We ran RPBE on BaSrSb (001) (I4/mmm, no. 139) (remark: on (001), nearest to Ba and Sb) and found that its barrier to splitting gaseous NH3 in RPBE is 0.84 eV, its barrier to splitting adsorbed NH3 in RPBE is 1.27 eV, its transition-state energy for splitting NH3 in RPBE is 0.84 eV and its energy of NH3's fragments side by side in RPBE is 0.62 eV.
We ran RPBE on rock-salt ErP (100) and found that its barrier to splitting gaseous NH3 in RPBE is 0.76 eV, its barrier to splitting adsorbed NH3 in RPBE is 1.32 eV, its transition-state energy for splitting NH3 in RPBE is 0.76 eV, its adsorption energy of whole NH3 in RPBE is -0.56 eV and its energy of NH3's fragments side by side in RPBE is 0.75 eV.
When BaCu (0001) (P6$_3$/mmc, no. 194) is calculated with RPBE, the barrier to splitting gaseous NH3 in RPBE is 0.89 eV, the barrier to splitting adsorbed NH3 in RPBE is 1.25 eV, the transition-state energy for splitting NH3 in RPBE is 0.89 eV, the adsorption energy of whole NH3 in RPBE is -0.36 eV and the energy of NH3's fragments side by side in RPBE is -0.95 eV.
We ran RPBE on LaNiGa$_2$ (010) (Cmcm, no. 63) (remark: on (010), nearest to Ga and La) and found that its barrier to splitting gaseous NH3 in RPBE is 0.24 eV, its barrier to splitting adsorbed NH3 in RPBE is 0.80 eV, its transition-state energy for splitting NH3 in RPBE is 0.24 eV and its energy of NH3's fragments side by side in RPBE is -1.07 eV.